Computed values

With rev-vdW-DF2, we obtain for the (0 0 1) facet of PdPb2Cl6 (P21/c, monoclinic) (16.1 Å thin film) a calculated lowest direct band-gap energy E_dir of 1.421 eV.
Calculations on the (0 1 0) facet of ZnRb2AsH (P21/m, monoclinic) (8.4 Å thin film) with HSE06 yield a calculated lowest direct band-gap energy E_dir of 1.588 eV.
Calculations on the (0 1 0) facet of Ga5PAs2Sb2 (Cm, monoclinic) (6.1 Å thin film) with HSE06 yield a calculated lowest direct band-gap energy E_dir of 0.959 eV.
Calculations on a (0001) thin film of AcAt3 (roughly 12 Å in thickness, outermost At sites occupied by Cl) with sX-LDA yield a calculated lowest direct band-gap energy E_dir of 2.628 eV.
Calculations on the (1 0 0) facet of SnGaBa2As (P21/m, monoclinic) (7.5 Å thin film) with HSE06 yield a calculated lowest direct band-gap energy E_dir of 0.650 eV.
Measurements on bulk GaAgTe2 (chalcopyrite, I-42d) find a band gap of 1.32 eV (300 K). With HSE06, we obtain for the (11-20) facet of GaAgTe2 (R3m, rhombohedral) (4.4 Å thin film) a calculated lowest direct band-gap energy E_dir of 2.700 eV.
With HSE06, we obtain for RhSbO4 (P21/c, monoclinic) a calculated lowest direct band-gap energy E_dir of 2.597 eV.
Calculations on the (0 0 1) facet of InSc3N4 (Pmmn, orthorhombic) (12.7 Å thin film) with LDA (remark: doubtful: the gap is so narrow that the bands may be crossed or inverted) yield a calculated lowest direct band-gap energy E_dir of 0.018 eV.
With rev-vdW-DF2, we obtain for a sheet of SrGe2I6 (C2/m) (1 layer) a calculated lowest direct band-gap energy E_dir of 2.544 eV.
Calculations on CdAg2GeSe3Te (Cm, monoclinic) with HISS yield a calculated lowest direct band-gap energy E_dir of 1.050 eV and a direction-averaged hole mass mh (harmonic mean) of 0.281 mₑ.
Calculations on the (1 1 0) facet of Al2SSe2 (Imm2, orthorhombic) (10.8 Å thin film) with SCAN yield a calculated lowest direct band-gap energy E_dir of 2.788 eV.
With LDA, we obtain for the (1 1 0) facet of AlAuS2 (P2/c, monoclinic) (6.3 Å thin film) a calculated lowest direct band-gap energy E_dir of 2.256 eV.
With HSE06, we obtain for the (0 1 0) facet of HgCdBeTe3 (Cm, monoclinic) (8.7 Å thin film) a calculated lowest direct band-gap energy E_dir of 2.150 eV.
Calculations on the (0 1 0) facet of Tl2MgCl4 (C2/m, monoclinic) (9.5 Å thin film) with HSE06 yield a calculated lowest direct band-gap energy E_dir of 4.546 eV.
With r2SCAN, we obtain for the (1 0 0) facet of Bi2O2Se (C2/c, monoclinic) (16.5 Å thin film) a calculated lowest direct band-gap energy E_dir of 1.785 eV.
With r2SCAN+D3(BJ)-ATM, we obtain for the (1 1 0) facet of SnRbCl2I (P21/m, monoclinic) (9.2 Å thin film) a calculated lowest direct band-gap energy E_dir of 3.567 eV.